DFT results

* ordered CaAl1.5Ga0.5B2O7 [R3, no. 146]: SCAN (remark: doubtful: it includes the strain energy of another functional's geometry) energy of mixing ΔE_mix (reference states: CaAl2B2O7 and CaGa2B2O7, both in space group R-3c) -0.263 meV per atom